Compound, Space group, Case, Functional, Remark, Result
BaRh2Si2, P21/c, "r2SCAN-relaxed structure, b < c < a", PBEsol + Boltzmann transport with a constant mean free path, the same calculation in r2SCAN missed its lab check; the mean Hall coefficient's sign depends on the scattering that is assumed; so anisotropic that a polycrystal's value can lie far from the mean, orientationally averaged weak-field ordinary Hall coefficient at 295 K 0.494 ×10⁻¹⁰ m³/C
non-crystalline InGaZnO4 formed by cooling at 3 kelvin per picosecond, -, "Zn atom (neighbours O at 1.90, 1.94, 1.99 and 2.33 Å; H at 1.81 Å; nearest metal Zn at 2.78 Å; 1.81 Å from the defect) at interstitial H (charge 0; as H on metal; nearest metals Zn at 1.8 Å, Zn at 2.1 Å, In at 2.6 Å, Zn at 2.8 Å and In at 3.1 Å)", r²SCAN, a learned potential made the glass; the structure isn't a minimum in HSE06; this form is never the stable one in HSE06, s-orbital spin population in the atom's PAW sphere -0.007 electrons; np↑ − np↓ within the atomic PAW sphere 0.019 electrons; d-orbital spin population in the atom's PAW sphere 0.053 electrons
the reaction CHCCH* + O* → CHCC* + OH* on Mo(111), -, -, rev-vdW-DF2, -, "breaking C-H bond distance at the TS 1.41 Å; H-O separation at the saddle point for the nascent bond 1.37 Å; rigid-slab imaginary frequency at the first-order saddle point, given as a positive number 1431 1/cm; net charge on the adsorbate at the saddle point (Bader partitioning) -2.52 e; ZPE correction to the forward barrier -0.15 eV"
bare TiN(100) surface, -, "reaction ZrCl4 → ZrCl3* + Cl* at a full inhibitor layer of butanethiol (bound by BuSH → C4H9S* + ½ H2; 5.6 per nm²), 1.78 nm² supercell", optB88-vdW//r2SCAN+rVV10, "not checked against measurements; other bonds change too; the inhibitors move aside, over an unknown barrier; the reference layer relaxed to a lower form; the top may be a constrained point on the way into the layer", "ΔETS (vs. separated reactants) 2.59 eV; shift of the transition-state energy by the inhibitor, inhibited less uninhibited surface, each at its best site 4.74 eV"
amorphous oxide with a metal composition of In:Ga:Zn = 5:1:6, -, "In atom (with a share of the trapped electrons; neighbours O at 2.09, 2.25 and 2.32 Å; H at 2.21 Å; nearest metal In at 2.88 Å; 1.92 Å from the defect) at an O vacancy holding one H (charge -1; as H on metal; the missing O was bonded to 3 In; nearest metals In at 1.9 Å, In at 2.2 Å, In at 2.4 Å, In at 2.5 Å and Ga at 3.6 Å)", LAK on r2SCAN geometries, "such values missed their lab check, which had only other elements; a learned potential made the glass; it may ionize in a larger cell; metals trap two of the electrons, and in HSE06 such forms are almost never as stable as charge +1; includes a lasting rearrangement of the glass", C_Q(¹¹⁵In) -382 MHz; asymmetry parameter of the nuclear quadrupole interaction 0.50
platinum, Fm-3m, "sheared along [110] on (001), cell otherwise free to relax", PBEsol, sensitive to the electronic smearing; past the first instability in r2SCAN, τ_true at shear strain γ = 21% 5.78 GPa
α-germanium(II) telluride, -, interstitial Mn (Mn_i), r2SCAN+rVV10, -, Bader charge on Mn for defect charge state q = +2 0.87 e; Bader charge on Mn for defect charge state q = +1 0.77 e
aqueous-phase scission of the Si-C linkage by OH⁻ in the SiF3-CH3 cluster representing an organosilicate low-κ dielectric, -, "associative pathway, 2 additional explicit waters, etchant concentration 1 mol/L", LC-ωPBE-D3(BJ)/SMD//B3LYP-D4, this method missed its lab check, "ΔGRC relative to isolated reactants (T = 25 °C) 35.2 kJ/mol; Gibbs free energy of the first transition state (Si-O bond formation and H transfer) relative to the separated reactants at 25 °C 38.7 kJ/mol; G(adduct intermediate) − G(separated reactants) at 25 °C -54.4 kJ/mol; Gibbs energy of the second transition state relative to the separated reactants (Si-O forms, Si-C breaks and H transfer, 25 °C) 85.7 kJ/mol; Gibbs energy ΔG of the post-reactive complex relative to the reactants at infinite separation (25 °C) -153.5 kJ/mol"
gaseous ZrCpH3⁺, -, "doublet, rearranged, cation of: (cyclopentadienyl)trihydridozirconium", ωB97X-D3(BJ), -, Hirshfeld charge on Zr 0.78 e; Hirshfeld spin population ρ_spin(Zr) 0.79
a-HfSiO4, -, "reaction Si-O + H2O → Si-OH + H-O of one molecule with one Si-O bond, for the bond that gave the lowest TS in the search", PBE0-D3(BJ) on r2SCAN+rVV10 geometries, "barely checked against measurements; a learned potential made the glass; probably about 0.2 eV too low, to judge by coupled cluster on molecules; the search is unsure in glasses with a metal; the attacked bond doesn't fully break; includes the molecule's move from another atom, where it may react more easily", transition-state energy above the molecule's lowest state beside the bond 1.34 eV
gaseous SbCl2, -, name: antimony dichloride, binary-encounter-Bethe (BEB) theory on Hartree-Fock orbitals with an ωB97M-V threshold, not checked against measurements, electron-impact total ionization cross section (TICS) at 70 eV 10.5 Å²; electron-impact total ionization cross section (TICS) at 100 eV 9.90 Å²; electron-impact total ionization cross section (TICS) at 200 eV 7.43 Å²; electron-impact total ionization cross section (TICS) at 500 eV 4.16 Å²; electron-impact total ionization cross section (TICS) at 1000 eV 2.47 Å²
"magnesium and titanium co-doped Al0.67Sc0.33N, rocksalt phase, at 2.08% and 2.08% of the cation sites, respectively", -, "relaxed lattice parameters and positions (zero stress), one Al30Sc16TiMgN48 SQS, no configurational averaging", r2SCAN+rVV10, -, average Bader charge per Al atom 2.52 e; average Bader charge per Sc atom 1.89 e; average Bader charge per Mg atom 1.71 e; average Bader charge per Ti atom 2.12 e; average Bader charge per N atom -2.29 e